## AlH3(N(CH3)3) adsorbed on Al-terminated γ-TiAl(110) precovered with 3.7 N(CH3)2 per nm², surface cell area 1.37 nm²
rev-vdW-DF2 results
remark: the layer rearranges into a higher form than its reference, and a lower one may exist; an adsorbed state may be short-lived
longest aluminum-hydrogen bond length in the adsorbate: 1.94 Å

## AlH3(N(CH3)3) adsorbed on Al/Sc-terminated Al3Sc(111) precovered with 2.5 acac per nm², 2.03 nm² cell, acac: acetylacetonate
rev-vdW-DF2 results
remark: it may split as it lands
longest aluminum-hydrogen bond length in the adsorbate: 1.72 Å